rock-salt gallium monophosphide (space group Fm-3m), neutral lithium interstitial defect, supercell of 32 atoms | r2SCAN | largest shift of a host atom: 0.272 Å
NaRa2O6At (space group Fm-3m), neutral Cu interstitial, 30-atom cell | r2SCAN | largest shift of a host atom: 0.428 Å
Zr2N2O (space group I4/mmm), neutral zirconium self-interstitial, supercell of 25 atoms | r2SCAN | largest shift of a host atom: 0.580 Å
ordered Mg0.5Hg0.5S (space group R-3m), neutral sulfur self-interstitial, supercell of 28 atoms | r2SCAN | largest shift of a host atom: 1.009 Å
W2TaTi2N5 (space group P3m1), neutral oxygen interstitial defect, supercell of 40 atoms | r2SCAN | largest shift of a host atom: 0.152 Å
RhCrTi2 (space group P4/mmm), neutral antisite titanium on the rhodium sublattice, supercell of 32 atoms | r2SCAN | largest shift of a host atom: 0.091 Å
sodalite-type Al6Cd4O12S, neutral helium interstitial defect, supercell of 46 atoms | r2SCAN | largest shift of a host atom: 0.095 Å
ZrGe2Si3N8 (space group Cc), neutral germanium self-interstitial, supercell of 28 atoms | HSE06 | largest shift of a host atom: 0.347 Å
Pd3Sr2AsP2 (space group Immm), neutral arsenic self-interstitial, supercell of 32 atoms | r2SCAN | largest shift of a host atom: 2.466 Å
Pb8S3Se3Te2 (space group Pm), neutral fluorine interstitial defect, supercell of 32 atoms | r2SCAN (remark: doubtful: the cells may differ in a second way, such as a distortion that only some of them made, so their differences needn't come from the stated change) | largest shift of a host atom: 0.390 Å
manganese thiochromite (MnCr2S4) (space group P-1), neutral manganese self-interstitial, supercell of 28 atoms | PBEsol | largest shift of a host atom: 0.165 Å
NpSbSe (space group P4/nmm), neutral nitrogen interstitial defect, supercell of 24 atoms | PBEsol | largest shift of a host atom: 0.404 Å
AlPtLaSi2 (space group I4mm), neutral lanthanum self-interstitial, supercell of 45 atoms | r2SCAN | largest shift of a host atom: 2.464 Å
Ca5Ge3 (space group I4/mcm), neutral helium interstitial defect, supercell of 32 atoms | r2SCAN | largest shift of a host atom: 0.060 Å
Zr4ZnGa (space group I422), neutral Zr interstitial, 24-atom cell | r2SCAN | largest shift of a host atom: 0.686 Å
Ga2InCa5 (space group Fmmm), neutral calcium self-interstitial, supercell of 32 atoms | r2SCAN | largest shift of a host atom: 0.564 Å